Calculated properties

potassium gold iodide (K6AuI5) (C2/m), Au-197 Mossbauer data by r2SCAN+rVV10 -> gold quadrupole splitting Δ 0.02 mm/s, Au-site Vzz 0.127 ×10²¹ V/m², ηQ(Au) 0.97
intermetallic AuZn2 (Cmcm), Au-197 Mossbauer data by DFT-r2SCAN -> gold quadrupole splitting Δ -1.23 mm/s, Au-site Vzz -11.2 ×10²¹ V/m², ηQ(Au) 0.43